Computed values

HSE06 + spin-orbit coupling run on interface of Si with Ge0.78125Si0.21875, pseudomorphic on Si0.8125Ge0.1875(110) finished: conduction-band edge of Ge0.78125Si0.21875 above that of Si = 0.260 eV, valence-band edge of Si above that of Ge0.78125Si0.21875 = -0.750 eV, calculated band gap Eg of Si = 1.071 eV, calculated band gap Eg of Ge0.78125Si0.21875 = 0.580 eV
r2SCAN run on ZnSe(110) contacted by Rh finished: specific interfacial energy = 1.27 J/m^2
r2SCAN+rVV10 with HSE06 band edges run on CsPbF3(110)/InSb(110) heterostructure finished: valence-band edge of CsPbF3 above that of InSb = -1.94 eV
r2SCAN+rVV10 run on RuAl(100) on top of MoGe2(001) finished: work of separation (WoS) = 5.65 J/m^2, closest atomic contact across the interface = 2.37 Å, contact potential = 0.15 eV
r2SCAN+rVV10 run on Pnma Ca2GeO4(101) on I41/amd ZrSiO4(100) finished: work of separation (WoS) = 1.54 J/m^2, closest atomic contact across the interface = 2.05 Å, interface dipole = -2.41 eV
r2SCAN+rVV10 with HSE06 band edges run on Fm-3m Ag(110) on C2/m Sc2Si2O7(010) (remark: this method failed a lab check: a barrier's change between two metals on one substrate) finished: Schottky barrier height for electrons = 2.50 eV, Schottky barrier height for holes = 3.89 eV
HSE06 + spin-orbit coupling run on interface of Ge0.65625Si0.34375 with Ge0.90625Si0.09375, pseudomorphic on Ge(001) finished: conduction-band edge of Ge0.90625Si0.09375 above that of Ge0.65625Si0.34375 = 0.182 eV, valence-band edge of Ge0.65625Si0.34375 above that of Ge0.90625Si0.09375 = -0.142 eV, calculated band gap Eg of Ge0.65625Si0.34375 = 0.737 eV, calculated band gap Eg of Ge0.90625Si0.09375 = 0.776 eV
r2SCAN run on Al2O3/NiPt interface (remark: a learned potential made the glass; this method failed a lab check: effective work function on HfO₂) finished: effective work function (EWF) = 5.120 eV